Simulation summary

DFT-LDA predicts that AlFeCo₂ [Fm3̄m] (-3.6% uniaxial strain along [001]) has a volume of 10.7 Å3/atom.
DFT (PBEsol) predicts that Cr₃Si [Pm3̄n] has a minimum optical phonon frequency ω_min at the Γ point (imaginary modes negative) of 218.2 cm⁻¹.
DFT (r2SCAN) predicts that K4BrCl3 [Imm2] has a Br–neighbour distance averaged over the 5 closest atoms of 3.195 angstrom.
DFT (r2SCAN) predicts that ordered MgSe₀.₅Te₀.₅ [R3m] (-2.4% biaxial strain in the (0001) plane) has a lattice strain Δd/d0 of the (0001) planes of 1.818 %.